{"compound": "tetragonal BaTiO3", "system": "lattice: 3.994", "method": "DFT (PBEsol)", "lowest polar frequency in PBEsol [cm⁻¹, negative if imaginary]": -222, "depth of the deepest polar well in PBEsol [meV per formula unit]": 42.7, "polarisation at the well's bottom in PBEsol [μC/cm²]": 48.9, "polar mode's effective charge in PBEsol [e]": 10.14}